First-principles data

AuHfZnZr (space group Amm2, orthorhombic) | r2SCAN | closest Au–Zn contact distance: 2.64 Å | closest Hf–Zn contact distance: 2.84 Å | closest Zr–Zn contact distance: 2.84 Å
C16H12F4N2 (space group P21/c, monoclinic) | r2SCAN+rVV10 | closest C–H contact distance: 1.08 Å | closest C–N contact distance: 1.27 Å | closest C–F contact distance: 1.34 Å | minimum C–C interatomic distance: 1.38 Å
CaMg14ZnO16 (space group Pmmm) | r2SCAN | closest Mg–O contact distance: 2.01 Å | closest Zn–O contact distance: 2.01 Å | closest Ca–O contact distance: 2.14 Å
BLa2MgPt6 (space group R-3m, rhombohedral) | r2SCAN | closest Pt–B contact distance: 2.11 Å | closest Mg–Pt contact distance: 2.63 Å | closest La–Pt contact distance: 3.06 Å
K3Mn2O8 (space group C2/m, monoclinic) | r2SCAN+U | closest Mn–O contact distance: 1.61 Å | closest K–O contact distance: 2.71 Å
NdCoGe (space group P4/nmm) | r2SCAN | closest Co–Ge contact distance: 2.48 Å | closest Nd–Co contact distance: 2.94 Å
BaAg3Sb2 (space group P-3m1) | r2SCAN+rVV10 | closest Ag–Sb contact distance: 2.82 Å | minimum Ag–Ag interatomic distance: 2.90 Å | closest Ba–Sb contact distance: 3.46 Å
HfZr2 (space group P6/mmm, hexagonal) | r2SCAN | minimum Zr–Zr interatomic distance: 2.89 Å | minimum Hf–Hf interatomic distance: 3.13 Å